crystal  space group  case  functional  remark  result
CsZnI3  C2/m  (001) surface, 12.3 Å film  HSEsol  doubtful: it includes the strain energy of another functional's geometry  surface energy σ 0.04 J/m2
intermetallic SrAgBi (11-20)  P63mc  9.8 Å film  r²SCAN  -  ionization potential (IP) 3.61 eV
intermetallic Ca5Bi3  P63/mcm  neutral missing Ca atom (3-fold site), 32-atom cell  LDA  -  density of electronic states g(E) within roughly 0.4 eV on either side of the Fermi level 0.254 states/eV per atom
intermetallic PtCu (110)  Pmc21  4.5 Å film  HSE  -  calculated band gap 0.00 eV
chromium iron antimonide CrFe3Sb4  P-3m1  Bi substitutional on Sb (next to 3 Cr and 3 Fe), 1 in 16  r²SCAN  doubtful: the run may have ended in a false, metastable or unconverged electronic or spin state  energy of substitution 0.13 eV
GaAlNP  P-4m2  C substituting for N, 1 in 8  r2SCAN+rVV10  -  density of electronic states g(E) within roughly 0.4 eV on either side of the Fermi level 0.178 states/eV per atom
Cs3VO2S2 (100)  Imm2  6.5 Å film  HISS  -  calculated band gap 3.94 eV
ordered BaSe0.5Te0.5 (010)  Pmmn  10.2 Å film  SCAN+rVV10  -  EA 2.34 eV
intermetallic HfAgZn14  Amm2  neutral missing Zn atom (next to 1 Ag, 1 Hf and 12 Zn), 32-atom cell  r²SCAN  -  average outward relaxation of the first-neighbor shell around the defect -0.046 angstrom; largest displacement of a host atom 0.221 angstrom
ordered Hg0.25Zn0.75Se0.75Te0.25  P3m1  neutral missing Se atom (site 3 of 3), 32-atom cell  HSE  -  calculated maximum gap around the Fermi energy 0.462 eV; calculated energy gap between occupied and unoccupied states 0.462 eV
Fe2Co3  -  (0001) film, about 8 Å thick ({111} on the underlying cubic axes), with Pd for the outermost Co  r²SCAN  -  magnetic moment 2.00 μ_B/atom
lanthanum iron gallium germanide La3FeGa3Ge2  P-62m  (10-10) face, 12.3 Å film  r²SCAN  -  E_vac − EF 2.85 eV
ordered Ba0.75Sr0.25PtIn2  Cm  -  SevenNet-l3i5 (machine-learned potential)  -  isotropic shear modulus μ (Hill approximation) 12.44 GPa; Young's modulus (Voigt–Reuss–Hill average) 33.41 GPa; maximum zone-centre phonon frequency ω_max of the modelled cell 128.3 cm⁻¹; energy relative to the composition-weighted average of BaPtIn2 and SrPtIn2 in their Cmcm forms 5.724 meV per atom; Hill-averaged Poisson ratio 0.343; longitudinal wave speed cL in a polycrystal 2.500 km/s
ordered Mg0.25Cd0.25Zn0.5Te (11-20)  P3m1  6.6 Å film  r²SCAN  -  calculated band gap 2.56 eV
cobalt hafnium fluoride CoHfF6  Fm-3m  neutral Co interstitial, 32-atom cell, from the pure elements  r²SCAN  -  E_f 3.56 eV
BaMgLaRuO6  I-4  Sr substituting for Ba, 1 in 4  r2SCAN+rVV10  not the ground state  energy of substitution -0.25 eV
Co2CdSi  Cmmm  -  SevenNet-0 (machine-learned potential)  -  isotropic shear modulus μ (Hill approximation) 56.84 GPa; Young's modulus (Voigt–Reuss–Hill average) 154.8 GPa; C11 312.4 GPa; C12 169.5 GPa; C13 123.7 GPa; C33 245.1 GPa
cesium rubidium aluminum chloride Cs2RbAlCl6  Fm-3m  neutral Rb interstitial, 30-atom cell, from the pure elements  r2SCAN+rVV10  -  E_f 1.20 eV
Sb2AsS2  C2/m  Al substitutional on As, 1 in 6  rev-vdW-DF2  doubtful: it includes the strain energy of another functional's geometry  energy of substitution 0.52 eV
MnFe4  Fmmm  (010) surface, 5.9 Å film  r²SCAN  doubtful  density of electronic states g(E) within roughly 0.2 eV on either side of the Fermi level 1.004 states/eV per atom; spin polarization near EF -49.83 %; largest single-site spin moment (m_max) 3.268 μ_B
wurtzite GaP  P63mc  Co substituting for Ga, 1 in 18  r²SCAN  -  total magnetic moment per cell 1.999 μ_B; largest single-site spin moment (m_max) 1.852 μ_B
Pt7Cu  Fm-3m  Bi substituting for Cu, 1 in 4  HSE  -  density of electronic states g(E) within roughly 0.4 eV on either side of the Fermi level 0.841 states/eV per atom
spinel Mg2VO4  -  Pb substitutional on vanadium, 1 in 4  r2SCAN+SOC  -  density of electronic states g(E) within roughly 0.4 eV on either side of the Fermi level 0.230 states/eV per atom; total magnetic moment per cell 2.558 μ_B; largest single-site spin moment (m_max) 0.941 μ_B; largest orbital moment magnitude on any atom 0.025 μ_B
magnesium manganese chloride Mg2MnCl6  -  O substitutional on Cl (next to 1 Mg and 2 Mn) in a sheet, 1 in 18  r²SCAN  -  unit-cell parameter a 3.596 angstrom; b 18.72 angstrom; z_max − z_min of the atomic positions 3.023 angstrom; mean dopant-site bond length (CN = 3) 1.952 angstrom; relative change in area per atom -3.067 %
palladium nickel telluride Pd2NiTe6  C2/m  -  GGA-PBEsol  -  formation energy per atom -0.27 eV/atom
V4InC2Sb  P-6m2  (11-20) surface, 6.1 Å film  r²SCAN  -  calculated band gap 0.00 eV
intermetallic Mg2In9Sn  P4/mmm  Ca substitutional on Mg, 1 in 4  PET-OMAD-S (machine-learned potential)  -  energy of substitution -1.09 eV
Lu4Hf3O12  P-1  Se substituting for O (site 6 of 6), 1 in 24  HSE  -  calculated maximum gap around the Fermi energy 4.562 eV; calculated energy gap between occupied and unoccupied states 4.562 eV
intermetallic TiAl (0001)  R-3m  9.1 Å film  HSE  doubtful: it includes the strain energy of another functional's geometry  surface energy σ 0.66 J/m2
intermetallic Ir5AuZn6  Immm  neutral Au antisite on the Ir site (site 3 of 3), 24-atom cell, from the pure elements  r²SCAN  -  E_f -0.12 eV
Mg3CdSn2O6  Pm  -  B3PW91  -  calculated maximum gap around the Fermi energy 2.599 eV; calculated energy gap between occupied and unoccupied states 2.599 eV
WMo2CrN4  P-6m2  -  PET-OMat-S (machine-learned potential)  -  isotropic shear modulus μ (Hill approximation) 197.0 GPa; Young's modulus (Voigt–Reuss–Hill average) 486.0 GPa; C11 542.0 GPa; C12 180.7 GPa; C13 142.5 GPa; C33 735.5 GPa